Task: estimate the DFT-LDA result for HfSeTe (Cm).
Answer: N(E) within ~0.4 eV of E_F 0.224 states/eV per atom

Q: What does mBEEF give for RuIr₅ (110) (P4/mmm) (film 7.6 angstroms in thickness)?
A: The N(E) within ~0.2 eV of E_F is 1.303 states/eV per atom.